Calculated properties

With HSE06 ΔSCF, we obtain for an added F atom (bonded to 2 Hf at 2.07 to 2.24 Å with an angle of 139°; 0.3 Å into the amorphous SiO2 from the interface) at an O vacancy with added 2 F (charge 0; 0.8 Å into the amorphous HfO2 from the interface) in a stack of amorphous SiO$_{2}$ with an amorphous HfO$_{2}$ overlayer (remark: atoms' shifts narrowly missed their lab check; one small model of the interface; includes a wider rearrangement of the stack) a core-level F 1s binding energy (from the valence band maximum of amorphous HfO2, calibrated to one measured line) of 682.05 eV. Calculations on a nitrogen vacancy defect complexed with a gallium dopant on an aluminum site (VN–GaAl) in aluminium nitride (spin-1/2 center with charge 0 and roughly C1 symmetry) with PBEsol on HSE06 geometries yield a net spin on all the Al atoms of 0.43 electrons, a net spin on all the Ga atoms of 0.24 electrons and a net spin on all the N atoms of 0.32 electrons.